{"formula": "MgBeS2", "sg": "I-42d", "xc": "HSEsol", "computed least direct gap [eV]": 3.96, "density [g/cm³]": 2.28, "energy above competing phases [meV/atom]": 77}
{"formula": "ScCo2In", "sg": "Pmma", "case": "double counting: fixed, bands: r2scan, kelvin: 600", "xc": "r²SCAN+DMFT at 600 K with a fixed double counting, paramagnetic, with an assumed rate for phonons", "remark": "with mostly assumed scattering", "resistivity at 600 K by DMFT [μΩ cm]": 71}